First-principles data

| compound | space group | case | method | remark | result |
|---|---|---|---|---|---|
| AlF₃ (aluminum fluoride) | - | knocked-on fluorine atom, α-AlF3 structure, bonded to 2 Al, 176-atom cell at 0 K, kicked about 3° off [10-10], 49° from pointing at a bonded neighbour, on a line that passes 0.3 Å from the F atom 5.0 Å ahead, one trajectory after a recoil of 29.7 eV | r2SCAN molecular dynamics | - | primary knock-on atom (PKA) kinetic energy Ek at a simulation time of 340.71 fs 0.03 eV |
| WSe2 | - | recoiling W atom, 2H polytype, bonded to 6 Se, 150-atom cell at 0 K, at r2SCAN+rVV10's lattice, kicked about 3° off [0001], 48° from pointing at a bonded neighbour, on a line that passes 0.2 Å from the Se atom 4.9 Å ahead, one trajectory after a recoil of 17.2 eV | r2SCAN molecular dynamics | - | primary knock-on atom (PKA) kinetic energy Ek at a simulation time of 10.65 fs 14.69 eV; primary knock-on atom (PKA) kinetic energy Ek at a simulation time of 13.51 fs 13.35 eV; primary knock-on atom (PKA) kinetic energy Ek at a simulation time of 19.72 fs 10.12 eV; primary knock-on atom (PKA) kinetic energy Ek at a simulation time of 31.16 fs 5.38 eV; primary knock-on atom (PKA) kinetic energy Ek at a simulation time of 45.78 fs 2.71 eV; primary knock-on atom (PKA) kinetic energy Ek at a simulation time of 67.23 fs 1.50 eV |
| MoS2 | - | recoiling Mo atom, 2H polytype, bonded to 6 S, 150-atom cell at 0 K, at r2SCAN+rVV10's lattice, kicked along [-1 0.73 0.27 -0.02], 55° from pointing at a bonded neighbour, on a line that passes 0.8 Å from the Mo atom 3.1 Å ahead, one trajectory after a recoil of 42.8 eV | r2SCAN molecular dynamics | - | primary knock-on atom (PKA) kinetic energy Ek at a simulation time of 6.13 fs 39.23 eV; primary knock-on atom (PKA) kinetic energy Ek at a simulation time of 10 fs 35.01 eV; primary knock-on atom (PKA) kinetic energy Ek at a simulation time of 14.1 fs 30.93 eV; primary knock-on atom (PKA) kinetic energy Ek at a simulation time of 20.09 fs 22.60 eV; primary knock-on atom (PKA) kinetic energy Ek at a simulation time of 29.91 fs 9.34 eV; primary knock-on atom (PKA) kinetic energy Ek at a simulation time of 46.35 fs 2.82 eV |
| Si2N2O | - | recoiling Si atom, sinoite structure, axes c < b < a, bonded to 3 N and 1 O, 200-atom cell at 0 K, kicked along [-1 -0.34 0.94], 36° from pointing at a bonded neighbour, on a line that passes 0.9 Å from the N atom 3.8 Å ahead, one trajectory after a recoil of 32.6 eV | r2SCAN molecular dynamics | - | primary knock-on atom (PKA) kinetic energy Ek at a simulation time of 37.44 fs 6.01 eV; primary knock-on atom (PKA) kinetic energy Ek at a simulation time of 56.47 fs 2.20 eV; primary knock-on atom (PKA) kinetic energy Ek at a simulation time of 81.71 fs 1.69 eV; primary knock-on atom (PKA) kinetic energy Ek at a simulation time of 124.68 fs 0.68 eV; primary knock-on atom (PKA) kinetic energy Ek at a simulation time of 185.62 fs 0.35 eV; primary knock-on atom (PKA) kinetic energy Ek at a simulation time of 276.77 fs 0.35 eV |
| GaSb | F-43m | recoiling Ga atom, bonded to 4 Sb, 144-atom cell at 0 K, kicked about 3° off [-1-1-1], 68° from pointing at a bonded neighbour, on a line that passes 2.3 Å from the Sb atom 4.5 Å ahead, one trajectory after a recoil of 6.31 eV | r2SCAN molecular dynamics | - | primary knock-on atom (PKA) kinetic energy Ek at a simulation time of 58.81 fs 3.11 eV; primary knock-on atom (PKA) kinetic energy Ek at a simulation time of 88.66 fs 1.80 eV; primary knock-on atom (PKA) kinetic energy Ek at a simulation time of 132.8 fs 0.46 eV; primary knock-on atom (PKA) kinetic energy Ek at a simulation time of 192.8 fs 0.07 eV; primary knock-on atom (PKA) kinetic energy Ek at a simulation time of 290.3 fs 0.02 eV; primary knock-on atom (PKA) kinetic energy Ek at a simulation time of 440.3 fs 0.41 eV |
| Sb₂Te₃ (antimony telluride) | - | knocked-on antimony atom, tetradymite structure, bonded to 6 Te, 140-atom cell at 0 K, at r2SCAN+rVV10's lattice, kicked along [-1 0.13 0.87 0.07], 18° from pointing at a bonded neighbour, on a line that passes 0.9 Å from the Te atom 2.8 Å ahead, one trajectory after a recoil of 32.6 eV | r2SCAN molecular dynamics | - | primary knock-on atom (PKA) kinetic energy Ek at a simulation time of 864.06 fs 0.06 eV; primary knock-on atom (PKA) kinetic energy Ek at a simulation time of 1291.56 fs 0.00 eV |
| InGaZnO₄ (IGZO) | - | knocked-on oxygen atom, layered, Ga/Zn-ordered structure, axes b < a < c, bonded to 3 In and 1 Zn, 182-atom cell at 0 K, kicked along [0.04 1 0.49], 31° from pointing at a bonded neighbour, on a line that passes 1.1 Å from the O atom 2.6 Å ahead, one trajectory after a recoil of 20.6 eV | r2SCAN molecular dynamics | may be off, as a trajectory didn't conserve energy well | primary knock-on atom (PKA) kinetic energy Ek at a simulation time of 2.85 fs 18.90 eV; primary knock-on atom (PKA) kinetic energy Ek at a simulation time of 4.29 fs 16.31 eV; primary knock-on atom (PKA) kinetic energy Ek at a simulation time of 5.77 fs 12.51 eV; primary knock-on atom (PKA) kinetic energy Ek at a simulation time of 8.19 fs 8.06 eV; primary knock-on atom (PKA) kinetic energy Ek at a simulation time of 12.29 fs 8.35 eV; primary knock-on atom (PKA) kinetic energy Ek at a simulation time of 19.16 fs 5.12 eV |
| cubic AlSb (aluminum antimonide) | F4̄3m, #216 | knocked-on aluminum atom, bonded to 4 Sb, 144-atom cell at 0 K, kicked along [0.34 0.92 -1], 49° from pointing at a bonded neighbour, on a line that passes 1.1 Å from the Al atom 4.2 Å ahead, one trajectory after a recoil of 7.57 eV | r2SCAN molecular dynamics | - | primary knock-on atom (PKA) kinetic energy Ek at a simulation time of 4.38 fs 7.22 eV; primary knock-on atom (PKA) kinetic energy Ek at a simulation time of 5.94 fs 6.96 eV; primary knock-on atom (PKA) kinetic energy Ek at a simulation time of 7.54 fs 6.65 eV; primary knock-on atom (PKA) kinetic energy Ek at a simulation time of 10.84 fs 5.94 eV; primary knock-on atom (PKA) kinetic energy Ek at a simulation time of 16.18 fs 5.01 eV; primary knock-on atom (PKA) kinetic energy Ek at a simulation time of 23.86 fs 4.62 eV |
| InGaAs₂ | - | knocked-on indium atom, CuAu-ordered zinc blende structure, bonded to 4 As, 144-atom cell at 0 K, kicked about 3° off [111], 2° from pointing at a bonded neighbour, on a line that passes 0.1 Å from the As atom 2.6 Å ahead, one trajectory after a recoil of 10.9 eV | r2SCAN molecular dynamics | - | primary knock-on atom (PKA) kinetic energy Ek at a simulation time of 834.62 fs 0.09 eV |
| BN (boron nitride) | - | knocked-on boron atom, hexagonal BN structure, bonded to 3 N, 192-atom cell at 0 K, at r2SCAN+rVV10's lattice, kicked along [-0.46 -0.54 1 -0.4], 46° from pointing at a bonded neighbour, on a line that passes 1.0 Å from the N atom 1.0 Å ahead, one trajectory after a recoil of 24.8 eV | r2SCAN molecular dynamics | - | primary knock-on atom (PKA) kinetic energy Ek at a simulation time of 23.2 fs 2.70 eV; primary knock-on atom (PKA) kinetic energy Ek at a simulation time of 35.21 fs 0.76 eV; primary knock-on atom (PKA) kinetic energy Ek at a simulation time of 51.33 fs 1.83 eV; primary knock-on atom (PKA) kinetic energy Ek at a simulation time of 77 fs 0.94 eV; primary knock-on atom (PKA) kinetic energy Ek at a simulation time of 116.49 fs 0.17 eV; primary knock-on atom (PKA) kinetic energy Ek at a simulation time of 173.3 fs 0.09 eV |